Simulation summary

At the r²SCAN level, a (001)-oriented surface of rock-salt ScN (Fm-3m) (d_slab = 11.2 Å) shows an IP of 3.67 eV.

At the PBE+D3 level, the (100) surface of tetragonal BaPbO3 (I4/mcm) (6.0 Å film) shows an IP of 5.51 eV.

At the GGA-PBE level, a (010)-oriented surface of orthorhombic ZnAs (Pbca) (d_slab = 11.0 Å) shows an IP of 4.73 eV.

According to PBE+D3(BJ), a two-dimensional crystal of Sb4AsTe4Br (remark: doubtful) has an IP of 5.22 eV.

At the GGA-PBEsol level, the (100) surface of BaH2 (Pnma) (6.6 Å film) shows an IP of 4.52 eV.

According to LDA, the (11-20) surface of Cd3Se2Te (P3m1) (6.7 Å film) has an IP of 5.68 eV.

According to PBE0@PBE, the (11-20) surface of LiInO2 (R-3m) (6.4 Å film) has an IP of 7.22 eV.

At the PW91 level, a (0001)-oriented surface of α-quartz BeF2 (d_slab = 10.4 Å) shows an IP of 9.74 eV.